Computed values

## zb-Ga0.75Sc0.25N:B with B on 2.08% of cation sites, stress-free, one quasi-random Ga35Sc12BN48 cell
r²SCAN+rVV10 results
remark: not checked against measurements
unit-cell parameter a: 4.564 Å

## amorphous HfO2 between TiN(001) electrodes with 5.2 more O per nm², Ti atom (bonded to 1 C at 1.99 Å and 5 N at 2.09 to 2.32 Å; bonded to the added C; 2.0 Å into the electrode from the electrode's outer plane) at interstitial C (in the electrode's outer plane) in a stack
PBEsol ΔSCF on r²SCAN geometries results
remark: atoms' shifts narrowly missed their lab check; one small model of the interface; the stack has a lower, rebuilt form; includes a wider rearrangement of the stack; atoms move off their sites
EB(Ti 2p3/2) relative to EF, calibrated to one measured peak: 455.43 eV
Ti 2p XPS chemical shift from the mean line of the electrode interior in the defect-free stack: -0.08 eV
Ti 2p core-level shift in the initial-state approximation, relative to the average for atoms inside the electrode in the absence of the defect: -0.27 eV
core-hole relaxation part of the Ti 2p chemical shift with respect to the average line inside the electrode in the pristine structure: 0.19 eV

## gas-phase reaction CoCp(cod) + H2 → CoH(cod) + CpH, cod: 1,5-cyclooctadiene
ωB97M(2)//PBE0-D3(BJ) results
remark: not checked against measurements; the saddle lies below the separated products; far from the other functionals; the products need a change of spin; oxidative addition wasn't searched
one-step enthalpic barrier at 298 K, measured from the isolated reactants: 323.8 kJ mol⁻¹

## isolated neutral Cl–Cd atom pair, lowest electronic state found, relative to the separate atoms
scalar-relativistic LDA results
remark: not checked against measurements; the basis may hold a barely bound electron too tightly
interaction potential at an internuclear distance of 0.45 Å: 1987.9 eV

## the reaction Co(Me-amd)2* → Co(CH3NC(CH2)NCH3)(Me-amd)* + H* on Si-terminated CoSi2(111), Me-amd: N,N'-dimethylacetamidinate
RPBE//rev-vdW-DF2 results
intrinsic activation energy of the surface step, from the adsorbed reactant: 1.05 eV
transition-state energy relative to the gas-phase reactant: -0.73 eV

## m-hafnium oxide, N-Sr pair (N_O–Sr_Hf), charge +3, at a 3-fold site of O, C1 symmetry, local vibrational mode: the 2nd highest of 2, mainly a stretch of O-N
r2SCAN results
remark: its lab check passed, but had no case like this
mode frequency (harmonic): 1173 cm⁻¹
harmonic frequency ω with nitrogen-15 substituted for the defect's nitrogen-14 atom: 1150 cm⁻¹
harmonic LVM frequency with one ¹⁶O located 1.28 Å from the defect N replaced by ¹⁸O: 1148 cm⁻¹

## NH3* + O* → NH2* + OH* on Ru(10-15) (8.9 O/nm² precoverage), 1.35 nm² cell
harmonic transition-state theory on RPBE//rev-vdW-DF2 results
remark: the layer rearranges into a higher form than its reference, and a lower one may exist; the search may have missed a lower arrangement of the layer
base-10 logarithm of the per-site forward rate constant in s⁻¹ at 200 °C and unit coverages: 2.4
base-10 logarithm of the per-site forward rate constant in s⁻¹ at 300 °C and unit coverages: 4.3
base-10 logarithm of the per-site forward rate constant in s⁻¹ at 400 °C and unit coverages: 5.7
log10 of the backward rate constant in site⁻¹ s⁻¹ at 300 °C and unit coverages: -0.7

## surface pair a-Si3N4 (NH2 at 4.3 nm⁻², NH at 4.3 nm⁻²) versus a-SiO2 (OH at 4.1 nm⁻²), initial uptake of bis(cyclopentadienyl)dihydridomolybdenum with no inhibitor, precursor at 10 Pa
transition-state theory on HSE06-D3(BJ)//r²SCAN+rVV10 (no better than guessing on published processes) results
remark: r2SCAN+rVV10 missed its lab check on sticking probabilities; first steps on ideal surfaces, not a film's selectivity; one patch of a glass that a learned potential made; the limits are for a further step that takes 1 s or no time; the slab has a lower form; this approach missed its lab check on selectivity; uptake on SiO2 may be too high
lower bound on log10 of the Si3N4:SiO2 uptake-rate ratio at 150 °C: -22.1
lower bound on log10 of the Si3N4:SiO2 uptake-rate ratio at 250 °C: -13.7
upper estimate of the log10 relative uptake rate, Si3N4 versus SiO2, at 150 °C: -14.1
upper estimate of the log10 relative uptake rate, Si3N4 versus SiO2, at 250 °C: -11.6

## a-SiO2 with 4.1 OH/nm², reaction O-H* + SiMe3(OEt) → O-SiMe3* + EtOH (first ligand exchange), 1.45 nm² cell
ωB97M-V//r²SCAN+rVV10 with a CCSD(T) cluster correction results
remark: r2SCAN+rVV10 missed its lab check on barriers; one patch of a glass that a learned potential made
activation energy with respect to the adsorbed reactant: 1.32 eV
transition state energy with respect to the isolated reactants: 0.29 eV
reverse barrier from the adsorbed products: 1.45 eV

## P21/c HfO2 co-doped with 3.12% Gd and 3.12% Sc on the cation sublattice, charge-compensated by vacancies on 1.56% of O sites, stress-free, one quasi-random Hf30GdScO63 cell
r²SCAN+rVV10 results
density: 9.887 g/cm3
effective infrared-active mode frequency: 344 cm⁻¹

## bare W(110), reaction [I]* + Hf(NMe2)4 → NMe2* + [I]Hf(NMe2)3 (Hf(NMe2)4 = tetrakis(dimethylamido)hafnium) at a full inhibitor layer of iodoethane (bound by EtI → C2H4* + I* + ½ H2; 2.7 per nm²), less one molecule per cell,, 1.48 nm² cell
rev-vdW-DF2//r²SCAN+rVV10 results
remark: not checked against measurements; from a constrained structure, not a true saddle; the reference layer relaxed to a lower form
TS energy relative to separated reactants: 0.06 eV
energy barrier with respect to the adsorbed state: 0.92 eV

## gas-phase reaction ZrF4(C2H4)⁻ → ZrF4⁻ + C2H4
ωB97M-V//ωB97X-D3(BJ) results
remark: not checked against measurements
D(0 K): 0.92 eV

## N dangling bond (backed by two Si) with S in place of the N near the interface of Si4O5N2 on Si(001), 3.7 Å into the amorphous Si4O5N2 from interface 2
r2SCAN results
remark: one site in one model; not checked against measurements
passivation reaction energy (negative if exothermic) exchanging atoms with orthorhombic S8 and N2 molecules (Fermi level at mid-gap of Si): -1.10 eV

## the second transition state in the aqueous cleavage of the Si-Ge bond of SiHF2-GeH3 (a cluster model of SiGe) by HF, 3 further explicit waters, etchant at 1 mol/L, associative path; at this point: Si-Ge breaks
B3LYP-D4/C-PCM results
Si(central)–Ge(leaving) bond length: 3.031 Å
magnitude of the imaginary vibrational frequency: 111 cm⁻¹

## aqueous reaction of water with the SiO2 model cluster Si(OSiH3)3-OH that breaks the Si–O bond, 3 further explicit waters, in pure water, associative path
LC-ωPBE-D3(BJ)/SMD//B3LYP-D4 results
remark: this method missed its lab check
reactant-complex free energy at 25 °C, referenced to the free reactants: 15.4 kJ mol⁻¹
ΔG(INT1, adduct) at 25 °C relative to separated reactants: 58.4 kJ mol⁻¹
ΔG(IM2) relative to isolated reactants (adduct, T = 25 °C): 81.0 kJ mol⁻¹
Gibbs energy of the third reaction intermediate (adduct) minus the summed Gibbs energies of the individual reactants at 25 °C: 58.5 kJ mol⁻¹
relative free energy of the product complex (PC) at 25 °C, with the sum of the isolated reactants set to zero: 17.0 kJ mol⁻¹

## reaction TiO(OH)(g) + e⁻ → Ti(OH)⁻(g) + O(g)
PBE0-D3(BJ)//ωB97X-D3(BJ) results
remark: not checked against measurements
Eth (thermochemical, 0 K): 6.03 eV

## diniobium nitride [P-31m, trigonal], V_Nb–H complex, H next to 3 Nb and 1 N
r2SCAN results
ħω_min of the three H normal modes (frozen host): 103 meV
second-lowest of the three local vibrational mode energies of H (host atoms fixed): 113 meV
energy of the highest of the three local vibrational modes of H in a frozen host lattice: 171 meV

## PF3⁻ + Ni(CO) fragmentation channel of gas-phase Ni(CO)(PF3)⁻
ωB97M-V//ωB97X-D3(BJ) results
remark: not checked against measurements; the double hybrid and the other functionals disagree
D(0 K): 2.53 eV

## a-InGaZnO4 (cooling rate 3 K/ps), O atom (of a hydroxyl; neighbours In at 2.19 Å (which has 6 O), In at 2.20 Å (5 O), In at 2.29 Å (5 O); H at 0.997 Å; 1.0 Å from the defect) at interstitial H (charge +1; as a hydroxyl; nearest metals In at 2.5 Å, In at 2.7 Å, In at 2.7 Å, Zn at 2.7 Å and Ga at 2.7 Å)
r2SCAN results
remark: not checked against measurements; a learned potential made the glass; without the cell's charged background, about 0.2 eV higher per unit of positive charge; with the core hole its sign may differ
initial-state O 1s core-level binding energy shift relative to the O average in the defect-free film: 1.03 eV
initial-state O 1s core-level binding energy shift relative to the same atom in the defect-free structure: 1.74 eV

## the aqueous cleavage of the Si-N bond of Si(OH)3-NH2 (a cluster model of silicon nitride) by OH⁻, 4 further explicit waters, etchant at 1 mol/L, associative path
ωB97M-V/SMD//B3LYP-D4 results
remark: this method missed its lab check; ωB97M-V's Si-N barriers are far below those from measured etch rates
gas-phase electronic component of the free-energy barrier at 25 °C: 62.0 kJ mol⁻¹
continuum solvation contribution to the Gibbs energy of activation at 25 °C: -2.6 kJ mol⁻¹
zero-point vibrational energy (ZPVE) contribution to the Gibbs energy of activation at 25 °C: -8.6 kJ mol⁻¹
thermal enthalpy contribution to the Gibbs free energy of activation at 25 °C: 1.2 kJ mol⁻¹
−TΔ‡S (25 °C): -4.8 kJ mol⁻¹

## Si(100)-2×1 saturated with one OH and one H per dimer (OH groups aligned on one side of the row), band of the symmetric C-H stretch of CH3 bonded to C (3 modes per cell) at the reacting site after the step O-H* + Hf(NEtMe)4 → O-Hf(NEtMe)3* + HNEtMe, 1.2 nm² cell
r²SCAN+rVV10 results
remark: the product may have lower forms
lowest harmonic normal-mode frequency within the band: 3012 cm⁻¹
harmonic vibrational frequency of the band's highest mode: 3018 cm⁻¹

## freestanding (111)-oriented ZrO2 thin film 5 cation layers thick, cut from the ferroelectric orthorhombic Pca2_1 phase, polar axis c, with 4 H2O taken up on each face and 1 × (H⁺ taken off on the positive face and H⁺ added on the negative face) per 46 Å² cell
r²SCAN+rVV10 results
remark: not checked against measurements; some molecules are loosely bound and turn easily; sensitive to the arrangement of H; the k-mesh can miss a band edge
electron affinity of the P+ face measured from the bulk EC: 1.87 eV
electron affinity χ of the negatively poled surface, referenced to the bulk conduction band minimum: 1.03 eV

## Mo(HBr)(NH)Br2_ads → Mo(NH)Br2_ads + HBr_ads on Mo2N(001) (β phase, Mo/N surface termination)
rev-vdW-DF2 results
remark: this method puts whole depositions too far uphill
ΔE_rxn (species adsorbed separately): -0.16 eV

## amorphous Al2O3 with 7.2 OH per nm², reaction C6H5FN* + H* → FC6H4NH2 at a full inhibitor layer of FC6H4NH2 (bound by FC6H4NH2 + OH* → C6H5NF* + H2O; 3.6 per nm²), 1.11 nm² cell
transition-state theory on rev-vdW-DF2//r²SCAN+rVV10 results
remark: r2SCAN+rVV10 missed its lab check on layers' densities and losses; one patch of a glass that a learned potential made; the slab has a lower form
Arrhenius activation energy of the forward reaction at 250 °C: 0.70 eV
log10[k₊ (s⁻¹)] for the forward reaction at 250 °C: 6.0
log10(k_−1/s⁻¹) for the reverse step at 250 °C: 8.5
Arrhenius desorption energy E_des of the gaseous product, T = 250 °C: 0.91 eV
log10 of the rate coefficient for desorption of the gaseous product in s⁻¹ at 250 °C: 9.7